Calculated properties

r²SCAN predicts that Rb₆HgF₁₂ in R-3, rhombohedral has a μ_0M of 0.055 T and a spin polarization at the Fermi level of 100 %. r²SCAN predicts that NiPd₁₄In in Amm2, orthorhombic has a μ_0M of 0.22 T and a spin polarization at the Fermi level of -67 %. r2SCAN+rVV10 predicts that Tl3YNp2Se6 in C2/m has a μ_0M of 0.26 T. r2SCAN+rVV10 gives Ba₁₂CuAu₅ in C2/m, monoclinic a μ_0M of 0.012 T and a spin polarization at the Fermi level of 2 %. r²SCAN gives SrMgAmRuO₆ in Pc, monoclinic a μ_0M of 0.29 T. r²SCAN gives Sr₅Ag₂ in C2/c, monoclinic a μ_0M of 0.009 T and a spin polarization at the Fermi level of -2 %. r²SCAN predicts that EuGa₂O(BO₃)₂ in C2, monoclinic has a μ_0M of 0.48 T and a spin polarization at the Fermi level of 84 %. r2SCAN+rVV10 gives LiGdBr₄ in I4₁/a, tetragonal a μ_0M of 0.50 T. r²SCAN predicts that MgMnPd₂ in P4/mmm, tetragonal has a μ_0M of 0.89 T and a spin polarization at the Fermi level of -28 %. r2SCAN+U predicts that La₃PuO₄Cl₄ in Pmm2, orthorhombic has a μ_0M of 0.25 T. r²SCAN gives Ba₂CaIr₃O₁₂ in C2/m, monoclinic a μ_0M of 0.23 T and a spin polarization at the Fermi level of 87 %. r²SCAN predicts that ZnP₃O₉ in Cc, monoclinic has a μ_0M of 0.072 T and a spin polarization at the Fermi level of -100 %. r2SCAN+U+rVV10 gives TlCr2Cl6 in P21/m a μ_0M of 0.34 T and a spin polarization at the Fermi level of 100 %. r2SCAN+U predicts that K3Co2PaO6 in C2/m has a μ_0M of 0.41 T. r2SCAN+U+rVV10 predicts that Cu2CrCl6 in P-1 has a μ_0M of 0.13 T and a spin polarization at the Fermi level of 100 %. r²SCAN gives Pd₄Pt₃Au in C2/m, monoclinic a μ_0M of 0.22 T and a spin polarization at the Fermi level of -41 %.